r²SCANh predicts that YScO4 (Cm) (-1% biaxial strain in the (010) plane) has a theoretical minimum direct energy gap of 5.268 eV.

ωB97X gives cubic O4SnTe (P2_13) a theoretical minimum direct energy gap of 7.471 eV.

DFT (r2SCAN) gives tetragonal B3N2P (I-4m2) a theoretical minimum direct energy gap of 1.984 eV.

hybrid DFT (HSE06) predicts that cubic GaNiTa (F-43m) (under biaxial strain of +1% in the (001) plane) has a theoretical minimum direct energy gap of 0.377 eV, a strain energy per atom of 3.154 meV atom⁻¹ and an average of the two in-plane principal stresses (tension taken as positive) of 3.240 GPa.